Calculated properties

Q: What does LAK on r2SCAN geometries give for a Ga atom (bonded to 4 O; 2.66 Å from the defect) at an O vacancy holding two H (charge 0; as two H on metals; the missing O was bonded to 2 In, 1 Ga and 1 Zn; nearest metals Ga at 1.7 Å, Zn at 2.1 Å, In at 2.5 Å, In at 2.8 Å and Ga at 2.9 Å) in amorphous InGaZnO4 of low density (5.53 g/cm³) (remark: such values missed their lab check; a learned potential made the glass)?
A: The quadrupole coupling C_Q of ⁷¹Ga is 16.0 MHz.